Simulation summary

r2SCAN with HSE06's shift predicts that glassy silicon aluminum yttrium oxynitride (Al/(Si+Al+Y) = 0.29, Y/(Si+Al+Y) = 0.19, N/(N+O) = 0.4) (remark: a learned potential made the glass) has a theoretical Tauc gap of 4.91 eV and a refractive index at 633 nm of 1.842.
r2SCAN with HSE06's shift predicts that glassy La<sub>0.95</sub>Hf<sub>0.05</sub>O<sub>1.52</sub> (remark: a learned potential made the glass) has a theoretical Tauc gap of 4.84 eV and a refractive index at 633 nm of 2.100.
r²SCAN gives glassy Ta<sub>0.44</sub>Al<sub>0.36</sub>La<sub>0.2</sub>O<sub>1.94</sub> (remark: a learned potential made the glass) a formation energy of -3.194 eV/atom.
r2SCAN+rVV10 gives glassy Hf<sub>0.57</sub>Lu<sub>0.43</sub>O<sub>1.78</sub> (remark: a learned potential made the glass) a density of 9.386 g/cm³, a Young's modulus of 138 GPa, a mean coordination of the cations of 6.32, a mean bond length of 2.164 Å and a formation energy of -3.75 eV/atom.
r2SCAN+rVV10 predicts that glassy carbon-hydrogen (95 at.% C and 5 at.% H, 2.949 g/cc) (remark: a learned potential made the glass) has a Young's modulus of 608 GPa, a mean coordination of 3.53, a mean bond length of 1.503 Å, a formation energy of 0.573 eV/atom and a pressure of 12 GPa.
r²SCAN gives glassy silicon aluminum lanthanum oxynitride (Al/(Si+Al+La) = 0.26, La/(Si+Al+La) = 0.2, N/(N+O) = 0.54) (remark: a learned potential made the glass) a static dielectric constant of 12.0.
r2SCAN with HSE06's shift gives glassy Zr<sub>0.5</sub>Ti<sub>0.45</sub>Ba<sub>0.05</sub>O<sub>1.95</sub> (remark: a learned potential made the glass) a theoretical Tauc gap of 4.28 eV and a refractive index at 633 nm of 2.243.
r2SCAN with HSE06's shift gives glassy Hf<sub>0.59</sub>Nb<sub>0.23</sub>Ta<sub>0.18</sub>O<sub>2.21</sub> (remark: a learned potential made the glass) a theoretical Tauc gap of 4.42 eV.
r²SCAN predicts that amorphous La63Ti37 oxide (remark: a learned potential made the glass) has a static dielectric constant of 22.2.
r²SCAN gives melt-quenched amorphous Ca<sub>0.66</sub>Ti<sub>0.2</sub>Mg<sub>0.14</sub> (remark: a learned potential made the glass) a density of 1.852 g/cm³, a mean coordination of 12.2, a mean bond length of 3.641 Å and a formation energy of 0.152 eV/atom.
r2SCAN+rVV10 gives glassy Si<sub>0.63</sub>Ca<sub>0.14</sub>Zn<sub>0.12</sub>Zr<sub>0.11</sub>O<sub>1.74</sub> (remark: a learned potential made the glass) a density of 2.979 g/cm³, a Young's modulus of 70.2 GPa, a mean coordination of the cations of 4.52, a mean bond length of 1.881 Å and a formation energy of -2.98 eV/atom.
r2SCAN+rVV10 gives glassy Ta<sub>0.51</sub>Al<sub>0.36</sub>La<sub>0.13</sub>O<sub>2.01</sub> (remark: a learned potential made the glass) a density of 6.402 g/cm³, a Young's modulus of 115 GPa, a mean coordination of the cations of 5.59, a mean bond length of 2.019 Å and a formation energy of -3.19 eV/atom.
r²SCAN predicts that glassy Se<sub>0.37</sub>Si<sub>0.31</sub>As<sub>0.19</sub>Te<sub>0.13</sub> (remark: a learned potential made the glass) has a static dielectric constant of 8.15.
r2SCAN with HSE06's shift predicts that glassy C-B-Si (35 at.% B and 8 at.% Si, balance C, 2.946 g/cc) (remark: a learned potential made the glass; this method failed a lab check: refractive index) has a refractive index at 633 nm of 3.278.
r2SCAN with HSE06's shift gives glassy Se<sub>0.55</sub>Ge<sub>0.25</sub>Te<sub>0.2</sub> (remark: a learned potential made the glass) a refractive index at 1550 nm of 2.705.
r²SCAN predicts that melt-quenched amorphous W<sub>0.45</sub>Al<sub>0.28</sub>B<sub>0.27</sub> (remark: a learned potential made the glass) has a density of 11.73 g/cm³, a mean coordination of 11.6, a mean bond length of 2.639 Å and a formation energy of 0.0650 eV/atom.